1. tetragonal Co2NiGe3 (P4/mmm): PBEsol net magnetic moment μ 0.2 μB per atom
2. SnAu (R-3m): OFR2 density of states within about 0.2 eV of the Fermi energy 0.427 states/eV per atom, mean Fermi speed 13.48 10⁵ m/s, E − E(P63/mmc) 37.00 meV/atom
3. hexagonal SrCaNI (P63mc): PET-OMat-S (machine-learned potential) Hill-averaged shear modulus GH 27.50 GPa, Young's modulus (Voigt–Reuss–Hill average) 68.52 GPa, E − E(R-3m) -2.64 meV/atom, Poisson's ratio (Voigt–Reuss–Hill average) 0.246, isotropic aggregate VP 4.299 km s⁻¹, aggregate shear-wave velocity VS 2.495 km s⁻¹
4. trigonal Ni4Cu5Sn3 (P3m1), -0.5% equibiaxial strain in (11-20): PET-OMat-S (machine-learned potential) mean atomic volume 14 Å³/atom
5. trigonal Cu2FeAlO4 (P-31m): HSE06 (remark: doubtful: the run may have ended in a false, metastable or unconverged electronic or spin state) highest spin magnetic moment among all atomic sites 4.199 μB
6. hexagonal MoRu3Co2 (P-6m2): vdW-DF-C09 calculated Eg 0.0 eV
7. CS2 (P42/mnm): r2SCAN+D4 (remark: doubtful) me* 1.51 m_0
8. monoclinic Ga3Al5PAs7 (Pm), using the In3Al5PAs7 cell parameters: HSE06 calculated minimum vertical band gap 1.532 eV, median optical transition energy E_med 4.801 eV